Calculated properties

OsBC [P-6m2], on the lattice of MnBC / PBE / DOS within ~0.2 eV of EF: 0.688 states/eV per atom / Fermi velocity averaged over the Fermi surface: 4.589 10⁵ m/s
GeInSbTe4, sheet / LDA / calculated band-gap energy: 0.36 eV
TiSiC2 [P3m1], +1.5% biaxial strain in the (0001) plane / PBEsol / strain-induced change in total energy: 5.978 meV/atom / ⟨σ∥⟩ (tension positive): 5.452 GPa
rhombohedral BaAl2SnO6 [#155], under an applied pressure of 3 GPa / PBE / (V − V0)/V0: -2.054 %
monoclinic IrNiGeSi [#6] / LDA / DOS within ~0.2 eV of EF: 0.182 states/eV per atom
tetragonal TiAgSi2 [#129] / PBE (remark: doubtful: it includes the strain energy of another functional's geometry) / ΔHf: -0.21 eV atom⁻¹
monoclinic CuCoOS [#8] / PBEsol / DOS within ~0.4 eV of EF: 0.791 states/eV per atom
tetragonal CuZnO2 [#115] / r²SCAN+rVV10 / net magnetic moment μ: 0.25 μB/atom